We ran r²SCAN on Hf2NbNi6Ga3 in #71 (remark: doubtful: the cell and its end members may not have kept one structure) and found that its energy of mixing from NbNi2Ga and HfNi2Ga in the Fm-3m structure is -4.998 meV/atom.